{"compound": "intermetallic Ag4Cu", "space_group": "I4/mmm", "system": "neutral antisite copper on the silver sublattice (next to 8 Ag and 4 Cu), 25-atom cell", "method": "r2SCAN", "average displacement of first-nearest-neighbor atoms away from the defect site [Å]": -0.059, "maximum host-atom displacement Δr_max [Å]": 0.108}
{"compound": "CuS2 (copper disulphide)", "space_group": "R-3m", "method": "r2SCAN", "E_f [eV/atom]": -0.18}